Calculated properties

Task: estimate the GGA-PBEsol result for a (010) slab of TiTaAl4 [Amm2] (3.9 Å thick film).
Answer: mean distance to the nearest neighbour 2.732 Å, distance between the film's outermost nuclei 2.091 Å and shortest distance between two atoms 2.638 Å

Task: estimate the GGA-PBE result for a (11-20) slab of NiAs-type PtSb [P63/mmc] (10.6 Å thick film).
Answer: mean distance to the nearest neighbour 2.702 Å, distance between the film's outermost nuclei 8.483 Å and shortest distance between two atoms 2.634 Å

Q: What does GGA-PBEsol give for a (10-10) film of CrFe2 (about 10 Å thick ({211} on the underlying cubic axes), with Ni for the outermost Fe)?
A: The mean distance to the nearest neighbour is 2.358 Å, the height between the outermost atoms is 8.890 Å and the distance from a replaced site to the nearest atom of the rest of the film is 2.315 Å.

Task: estimate the GGA-PBEsol result for a (11-20) slab of CaTlScN2 [R3m] (5.1 Å thick film).
Answer: mean distance to the nearest neighbour 2.126 Å, distance between the film's outermost nuclei 4.035 Å and shortest distance between two atoms 1.915 Å

Q: What does GGA-PBE give for a (010) slab of Ta2O5 [Cmmm] (6.6 Å thick film)?
A: The mean distance to the nearest neighbour is 1.939 Å, the distance between the film's outermost nuclei is 4.551 Å and the shortest distance between two atoms is 1.893 Å.

Task: estimate the GGA-PBEsol result for the (11-20) surface of SiSn [P63/mmc] (5.7 Å film).
Answer: mean distance to the nearest neighbour 2.727 Å, distance between the film's outermost nuclei 3.584 Å and shortest distance between two atoms 2.700 Å

Task: estimate the GGA-PBE result for a (001) slab of MnP-type NiSi [Pnma] (8.4 Å thick film).
Answer: mean distance to the nearest neighbour 2.283 Å, distance between the film's outermost nuclei 7.128 Å and shortest distance between two atoms 2.260 Å

Task: estimate the r²SCAN result for a (11-20) slab of α-Zr (4.8 Å thick film).
Answer: mean distance to the nearest neighbour 3.021 Å, distance between the film's outermost nuclei 3.029 Å and shortest distance between two atoms 3.021 Å

Q: What does GGA-PBEsol give for a sheet of Pb4SeS3?
A: The mean distance to the nearest neighbour is 2.698 Å, the height between the outermost atoms is 2.797 Å, the lattice constant a is 5.962 Å, the mean distance from Se to its 5 nearest neighbours is 2.944 Å and the mean distance from S to its 5 nearest neighbours is 2.919 Å.

Q: What does GGA-PBE give for a (10-11) slab of LaAl2Pb2 [P-3m1] (7.3 Å thick film)?
A: The mean distance to the nearest neighbour is 2.929 Å, the distance between the film's outermost nuclei is 5.445 Å and the shortest distance between two atoms is 2.676 Å.

Task: estimate the DFT-LDA result for a (110) slab of Li2AgSn [Fm-3m] (4.5 Å thick film).
Answer: mean distance to the nearest neighbour 2.761 Å and distance between the film's outermost nuclei 3.054 Å

Task: estimate the GGA-PBEsol result for the (001) surface of FeB-type HfSi [Pnma] (7.8 Å film).
Answer: mean distance to the nearest neighbour 2.539 Å, distance between the film's outermost nuclei 6.786 Å and shortest distance between two atoms 2.412 Å

Task: estimate the r²SCAN result for a (010) slab of ferroelectric orthorhombic HfO2 (5.0 Å thick film).
Answer: mean distance to the nearest neighbour 1.988 Å, distance between the film's outermost nuclei 4.151 Å and shortest distance between two atoms 1.945 Å

Q: What does rev-vdW-DF2 give for a freestanding sheet of GeSb2STe3 [R3m] (2 ML)?
A: The mean distance to the nearest neighbour is 2.891 Å, the height between the outermost atoms is 24.38 Å and the mean spacing of the layers is 13.51 Å.

Task: estimate the PBE+D3(BJ) result for a freestanding sheet of 1T-HfSe2 [P-3m1] (2 ML).
Answer: mean distance to the nearest neighbour 2.672 Å, height between the outermost atoms 9.280 Å and mean spacing of the layers 6.106 Å

Q: What does GGA-PBE give for the (100) surface of tetragonal BaFe2As2 [I4/mmm] (7.9 Å film) (remark: doubtful)?
A: The mean distance to the nearest neighbour is 2.492 Å, the distance between the film's outermost nuclei is 5.696 Å and the shortest distance between two atoms is 2.249 Å.

Q: What does GGA-PBEsol give for a (010) slab of ordered PtGe0.5Si0.5 [P21/m] (3.6 Å thick film)?
A: The mean distance to the nearest neighbour is 2.436 Å, the distance between the film's outermost nuclei is 2.985 Å and the shortest distance between two atoms is 2.402 Å.

Q: What does GGA-PBEsol give for a (110) slab of TaRu2Al [P4/mmm] (6.5 Å thick film)?
A: The mean distance to the nearest neighbour is 2.588 Å, the distance between the film's outermost nuclei is 4.579 Å and the shortest distance between two atoms is 2.519 Å.

Task: estimate the GGA-PBEsol result for a (110) slab of NbC [F-43m] (8.5 Å thick film).
Answer: mean distance to the nearest neighbour 2.031 Å, distance between the film's outermost nuclei 6.837 Å and shortest distance between two atoms 2.008 Å

Q: What does GGA-PBEsol give for a (110) film of CoPt (about 11 Å thick, with Al for the outermost Pt)?
A: The mean distance to the nearest neighbour is 2.551 Å, the height between the outermost atoms is 9.178 Å and the distance from a replaced site to the nearest atom of the rest of the film is 2.562 Å.

Task: estimate the GGA-PBEsol result for a (010) slab of ordered Hf0.5Ti0.5Si2 [Amm2] (3.6 Å thick film).
Answer: mean distance to the nearest neighbour 2.493 Å, distance between the film's outermost nuclei 3.254 Å and shortest distance between two atoms 2.406 Å

Task: estimate the GGA-PBE result for a (110) slab of CsKSnCl6 [F-43m] (7.4 Å thick film).
Answer: mean distance to the nearest neighbour 2.683 Å, distance between the film's outermost nuclei 6.829 Å and shortest distance between two atoms 2.450 Å

Q: What does GGA-PBEsol give for a (100) slab of TiNbO4 [I-4m2] (5.9 Å thick film)?
A: The mean distance to the nearest neighbour is 1.898 Å, the distance between the film's outermost nuclei is 4.521 Å and the shortest distance between two atoms is 1.795 Å.

Q: What does GGA-PBEsol give for a (100) slab of TiNiSi2 [Pmmn] (7.7 Å thick film)?
A: The mean distance to the nearest neighbour is 2.332 Å, the distance between the film's outermost nuclei is 6.119 Å and the shortest distance between two atoms is 2.244 Å.

Task: estimate the GGA-PBE result for the (001) surface of Ta2Mo [Fmmm] (20.4 Å film).
Answer: mean distance to the nearest neighbour 2.716 Å, distance between the film's outermost nuclei 17.87 Å and shortest distance between two atoms 2.676 Å

Task: estimate the GGA-PBE result for a (0001) slab of hexagonal La2O3 [P-3m1] (18.5 Å thick film).
Answer: mean distance to the nearest neighbour 2.442 Å, distance between the film's outermost nuclei 16.69 Å and shortest distance between two atoms 2.360 Å

Task: estimate the PBE+D3(BJ) result for a freestanding sheet of TaRhTe4 [Pmn21] (thickness 1 layer).
Answer: mean distance to the nearest neighbour 2.695 Å, height between the outermost atoms 4.024 Å, lattice constant a 3.723 Å and lattice constant b 12.47 Å

Q: What does DFT-LDA give for a (001) slab of Hf2ZrC3 [Immm] (19.5 Å thick film)?
A: The mean distance to the nearest neighbour is 2.254 Å, the distance between the film's outermost nuclei is 17.79 Å and the shortest distance between two atoms is 2.153 Å.

Task: estimate the GGA-PBEsol result for the (11-20) surface of InGaNSb [R3m] (3.9 Å film).
Answer: mean distance to the nearest neighbour 2.094 Å, distance between the film's outermost nuclei 3.163 Å and shortest distance between two atoms 1.851 Å

Q: What does GGA-PBEsol give for a freestanding sheet of Bi4Sb2Te6S3?
A: The mean distance to the nearest neighbour is 2.881 Å, the height between the outermost atoms is 7.537 Å, the lattice constant a is 4.178 Å, the lattice constant b is 21.74 Å, the mean distance from Te to its 3 nearest neighbours is 3.045 Å and the mean distance from S to its 3 nearest neighbours is 2.800 Å.

Task: estimate the r²SCAN result for a (010) slab of InGa2As3 [Cmc21] (3.5 Å thick film).
Answer: mean distance to the nearest neighbour 2.437 Å, distance between the film's outermost nuclei 1.838 Å and shortest distance between two atoms 2.404 Å

Task: estimate the GGA-PBEsol result for a (11-20) slab of ZnSnAsSb [R3m] (6.4 Å thick film).
Answer: mean distance to the nearest neighbour 2.547 Å, distance between the film's outermost nuclei 4.935 Å and shortest distance between two atoms 2.417 Å